Within LAK ΔSCF on r²SCAN geometries, a Hf atom (bonded to 5 O at 2.02 to 2.21 Å, 1 H at 2.14 Å and 1 N at 2.42 Å; bonded to the added H; 2.5 Å into the amorphous HfO2 from the electrode's outer plane) at interstitial H (1.6 Å into the amorphous HfO2 from the electrode's outer plane) in a stack of TiN(001)/amorphous HfO₂/TiN(001) (remark: atoms' shifts narrowly missed their lab check; one small model of the interface; the stack has a lower, rebuilt form; includes a wider rearrangement of the stack; atoms move off their sites; a final state screened by an electron from the metal, up to 1 eV under the poorly screened one; the oxide's binding energies are probably too high) is found to have a difference of the Hf 4f binding energy from that of gaseous HfF4 (the solid's counted from the Fermi level, and the gas's from the vacuum level) of -7.99 eV.